crystal, system, functional, result
CH₆N⁺ in aqueous solution, "singlet; ligand, in any protonation state: methylamine", B3LYP-D4/C-PCM with no outer waters, bond length r(N-H) at the H bearing the most positive charge 1.029 Å; E_ZPE 206.9 kJ/mol
aqueous C2H8N2, "singlet; ligand, in any protonation state: ethylenediamine", B3LYP-D4/C-PCM with no outer waters, bond length r(N-H) at the H bearing the most positive charge 1.022 Å; E_ZPE 288.7 kJ/mol
aqueous C2H4N3⁺, "singlet, protonated at ring N ×2; ligand, in any protonation state: 1,2,3-triazole", B3LYP-D4/C-PCM with no outer waters, bond length r(N-H) at the H bearing the most positive charge 1.025 Å; E_ZPE 191.7 kJ/mol
C₃H₆NO₂S⁻(aq), "singlet, protonated at thiol S; ligand, in any protonation state: L-cysteinate", B3LYP-D4/C-PCM with no outer waters, bond length r(N-H) at the H bearing the most positive charge 1.022 Å; E_ZPE 247.7 kJ/mol
aqueous C2H4N4, "singlet, protonated at ring N; ligand, in any protonation state: 3-amino-1,2,4-triazole", B3LYP-D4/C-PCM with no outer waters, bond length r(N-H) at the H bearing the most positive charge 1.018 Å; E_ZPE 200.9 kJ/mol
C₇H₇N₂⁺ in aqueous solution, "singlet, protonated at ring N ×2; ligand, in any protonation state: benzimidazole", B3LYP-D4/C-PCM with no outer waters, bond length r(N-H) at the H bearing the most positive charge 1.020 Å; E_ZPE 346.7 kJ/mol
aqueous species MoO₃(C₂H₄NO₂)₂²⁻, "distorted octahedral, singlet, ligand bound by 2 amine N and 1 carboxyl O; ligand, in any protonation state: glycinate", B3LYP-D4/C-PCM with no outer waters, bond length r(N-H) at the H bearing the most positive charge 1.022 Å; E_ZPE 393.4 kJ/mol; number of atoms coordinated to Mo 6
aqueous C3H7NO2, "singlet, protonated at amine N; ligand, in any protonation state: L-alaninate", B3LYP-D4/C-PCM with no outer waters, bond length r(N-H) at the H bearing the most positive charge 1.028 Å; E_ZPE 286.6 kJ/mol
aqueous C6H20N4²⁺, "singlet, protonated at amine N ×2; ligand, in any protonation state: triethylenetetramine", B3LYP-D4/C-PCM with no outer waters, bond length r(N-H) at the H bearing the most positive charge 1.027 Å; E_ZPE 761.0 kJ/mol
[Cu(NH₃)₅]²⁺ dissolved in water, "square pyramidal, doublet", B3LYP-D4/C-PCM with no outer waters, bond length r(N-H) at the H bearing the most positive charge 1.024 Å; E_ZPE 500.1 kJ/mol; harmonic wavenumber of the symmetric Cu–ligand stretch 389 1/cm; number of atoms coordinated to Cu 5
[Ag(NH₃)₄]⁺ cation in water, "tetrahedral geometry, singlet state", B3LYP-D4/C-PCM with no outer waters, bond length r(N-H) at the H bearing the most positive charge 1.022 Å; E_ZPE 383.3 kJ/mol; harmonic wavenumber of the symmetric Ag–ligand stretch 262 1/cm; number of atoms coordinated to Ag 4